Simulation summary

MoSi2C3 (Imm2) / r2SCAN meta-GGA / calculated band gap 0.00 eV
tetragonal GaAl4N2P3 (I-4m2) / vdW-DF2 / calculated band gap 0.22 eV
trigonal Hg2Mg4SeTe5 (P3m1), [11-20] axis strained uniaxially by +0.8% / evGW@r²SCAN / calculated band gap 0.84 eV
In2Ga2AsP3 (R3m), at 1 GPa / r²SCAN0 / calculated band gap 1.63 eV
cubic TiPdGe (F-43m), biaxial ε∥ = -1.5%, (110) plane / vdW-DF-C09 / calculated band gap 0.55 eV
TaMoSi (P-62m) / BEEF-vdW / calculated band gap 0.00 eV
LuSnSbO6 (P312) / HSE06 hybrid DFT / calculated band gap 4.72 eV
monoclinic Cd2Ge2AsP3 (C2), [100] axis strained uniaxially by +2% / r²SCAN+rVV10 / calculated band gap 0.95 eV
SrPd2Sn (C2/m) / DFT (PBEsol) / calculated band gap 0.00 eV
hexagonal TiN (P-6m2) / LAK / calculated band gap 0.00 eV; vs expt.: TiN (rock-salt (B1), Fm-3m): band gap 0 eV (a metal, no gap)
trigonal Sr2SH2 (P-3m1) / rSCAN / calculated band gap 2.23 eV
cubic Pb2AlTaO6 (Fm-3m), (001) biaxial strain, ε∥ = -3%, ε⊥ = 0 / HSE06 hybrid DFT / calculated band gap 3.56 eV
LaCo3Al2 (P6/mmm) / HSE06 hybrid DFT / calculated band gap 0.00 eV
Ca2AlF8 (C2/m) / r2SCAN meta-GGA / calculated band gap 0.00 eV
WC-type OsB / HSE06 hybrid DFT / calculated band gap 0.00 eV
rhombohedral Tl2Ga2Se3Te (R3m) / HSE06+D3(BJ) / calculated band gap 0.47 eV
trigonal Ga2AsSb (P3m1), constrained to the Al2AsSb lattice / SCAN / calculated band gap 0.00 eV; vs expt.: unstrained GaAs0.5Sb0.5 (alloy, F-43m): band gap 0.81 eV
hexagonal NaAgTe (P63/mmc) / HSEsol / calculated band gap 1.06 eV
triclinic Ga2Sb2TeS3Se2 (P1), constrained to the Ga2Al2TeS3Se2 lattice / HISS / calculated band gap 0.87 eV
monoclinic BiSbSTe2 (P2/m) / r²SCAN0 / calculated band gap 1.22 eV
HfV2N (P4/nmm), on the lattice of TiV2N / r2SCAN meta-GGA / calculated band gap 0.00 eV
YPd2P2 (P4/mmm) / r²SCAN-L / calculated band gap 0.00 eV
trigonal Cd3Hg3S4Se2 (P3m1) / r2SCAN meta-GGA (remark: doubtful: the gap is so narrow that the bands may be crossed or inverted) / calculated band gap 0.08 eV
orthorhombic GeSe2 (C2221) / DD-r²SCANH / calculated band gap 2.31 eV; vs expt.: GeSe2 (amorphous): optical gap 2.18 eV (298 K, Tauc gap)